Formula, Symmetry, Case, measured, Theory, Remark, Result
trigonal Cd2HgZnS4, P3m1, +0.8% biaxial strain in the (0001) plane, -, TPSS, -, hole conductivity effective mass (directional harmonic mean) 0.306 m_0
trigonal GeSi7C8, P3m1, -, -, revPBE, -, hole conductivity effective mass (directional harmonic mean) 0.623 m_0
hexagonal In2SeS, P-6m2, -, -, PBE+D3(BJ), -, hole conductivity effective mass (directional harmonic mean) 0.180 m_0
wurtzite ZnO, P63mc, -, "hole mass 0.59 m_e (wurtzite, single value)", r²SCAN+D3(BJ)-ATM, -, hole conductivity effective mass (directional harmonic mean) 0.569 m_0
orthorhombic RbPbIClBr, Pmmm, -, -, LDA, -, hole conductivity effective mass (directional harmonic mean) 0.095 m_0; G_Hill 8.95 GPa; Hill Young's modulus EH 24.38 GPa
rhombohedral Al2TeSe, R3m, -, -, PBE+D3, -, hole conductivity effective mass (directional harmonic mean) 0.375 m_0; G_Hill 16.49 GPa; Hill Young's modulus EH 41.36 GPa; second-order elastic constant C11 80.64 GPa; second-order elastic constant C12 20.72 GPa
cubic CaZrO3, Pm-3m, at 1.5 GPa, -, RPBE, doubtful, hole conductivity effective mass (directional harmonic mean) 1.309 m_0
ZrSe2, -, sheet, -, LDA (VWN), -, hole conductivity effective mass (directional harmonic mean) 0.159 m_0
PbGeO2, P4/nmm, -, -, vdW-DF-cx, -, hole conductivity effective mass (directional harmonic mean) 1.093 m_0
trigonal Al3PAs2, P3m1, -, -, rSCAN, -, hole conductivity effective mass (directional harmonic mean) 0.298 m_0
trigonal Ga2CS, P3m1, -, -, rSCAN, -, hole conductivity effective mass (directional harmonic mean) 0.342 m_0
HfGeSi4N8, I-4, +1% uniaxial strain along [001], -, PBEsol, doubtful, hole conductivity effective mass (directional harmonic mean) 2.259 m_0
monoclinic MgCd2ZnO4, Pm, +1.6% biaxial strain in the (100) plane, -, PBEsol, -, hole conductivity effective mass (directional harmonic mean) 0.365 m_0; strain energy 1.769 meV atom⁻¹; mean in-plane normal stress in the tension-positive convention 1.044 GPa
rhombohedral CdZn3S3Se, R3m, -, -, PBEsol+D3(BJ), -, hole conductivity effective mass (directional harmonic mean) 0.318 m_0
monoclinic In2ScAlN4, Pm, +2% biaxial strain in the (100) plane, -, PBEsol, doubtful, hole conductivity effective mass (directional harmonic mean) 0.378 m_0
rhombohedral Ag6InAuS4, R-3, -, -, PBE, -, hole conductivity effective mass (directional harmonic mean) 1.506 m_0
monoclinic Zn6SSe5, Cm, -, -, vdW-DF-cx+U, -, hole conductivity effective mass (directional harmonic mean) 0.317 m_0
monoclinic CuBiBr2I2, P2/m, at 1.5 GPa, -, r²SCAN+rVV10, doubtful, hole conductivity effective mass (directional harmonic mean) 0.972 m_0
monoclinic GeSi3, Cm, "+2% uniaxial strain along [001], other dimensions held", -, PBE, -, "hole conductivity effective mass (directional harmonic mean) 0.255 m_0; strain energy 3.599 meV atom⁻¹; uniaxial stress (+ tensile, − compressive) 2.472 GPa"
W2Mo2S5Se3, -, "sheet, +2.4% uniaxial strain in its plane, at right angles to a shortest lattice vector", -, MS2, -, hole conductivity effective mass (directional harmonic mean) 2.358 m_0
Ta2O5, Pmmn, -, -, PBE, -, hole conductivity effective mass (directional harmonic mean) 2.119 m_0
monoclinic GeSn3Si2N8, C2, -1.5% biaxial strain in the (001) plane, -, PBEsol, -, hole conductivity effective mass (directional harmonic mean) 1.335 m_0; strain energy 5.848 meV atom⁻¹; mean in-plane normal stress in the tension-positive convention -4.590 GPa
orthorhombic B2NP, Amm2, at 3 GPa, -, GFN1-xTB (tight binding), doubtful, hole conductivity effective mass (directional harmonic mean) 0.550 m_0
trigonal Hf2SSe3, P3m1, "+2.4% uniaxial strain along [11-20], other dimensions held", -, LDA, doubtful: the gap is so narrow that the bands may be inverted, hole conductivity effective mass (directional harmonic mean) 0.235 m_0
rhombohedral ZnBi2TiO6, R3, -, -, PBEsol, -, hole conductivity effective mass (directional harmonic mean) 1.424 m_0
tetragonal Pb2SnTiO6, P4mm, -, -, mBJ, -, hole conductivity effective mass (directional harmonic mean) 0.752 m_0
orthorhombic Cd4ZnTe5, Imm2, -, -, PBE+D3, -, hole conductivity effective mass (directional harmonic mean) 0.144 m_0
orthorhombic Si2GeO6, C222, -1% uniaxial strain along [100], -, PBEsol+D3, doubtful, hole conductivity effective mass (directional harmonic mean) 2.507 m_0
Sn3SiO8, P2/m, -, -, GLLB-SC, -, hole conductivity effective mass (directional harmonic mean) 1.795 m_0
InAlO3, P63/mmc, at 4.5 GPa, -, rSCAN, -, hole conductivity effective mass (directional harmonic mean) 1.486 m_0
rhombohedral Zn2HfSnO6, R3, -, -, r2SCAN, doubtful, hole conductivity effective mass (directional harmonic mean) 3.584 m_0
cubic BaCaMgTeO6, F-43m, -, -, PBEsol, doubtful, hole conductivity effective mass (directional harmonic mean) 1.113 m_0